## Sr2Ca2CuCo3O12 [Pm]
hybrid DFT (HSE06) results
theoretical band gap E_g: 0.00 eV